crystal & system & functional & remark & trap energy E_T − E_V for the +1/-1 transition, with respect to the InP valence band [eV] \\
\hline
H_i near the Al2O3/InP(001) interface with In termination & 1.7 Å into the InP from interface 2, the lower cation-terminated (001) face of InP against Al2O3, bonded to 1 P at charge +1, bonded to 1 P at charge -1 & HISS & one site in one model; its depth differs with its charge; the same calculation in HSE06 missed its lab check & 1.69 \\